DFT results

Crystal; Space group; System; Functional; Result; measured
β-aluminum fluoride; -; interstitial silicon (Si(i)); the study of a defect (r2SCAN, against HSE06's band edges); "defect's formation energy in mid-gap, under the growth that favours it 3.68 eV; interstitial's formation energy in mid-gap, from its element 3.68 eV"; -
zinc-blende beryllium sulfide; F-43m; -; r²SCAN; "density 2.36 g/cm³; energy above competing phases -1222 meV/atom; cohesive energy 4.60 eV/atom"; density 2.36 g/cm³ (ZnS type), cohesive energy 199.7 kcal/mol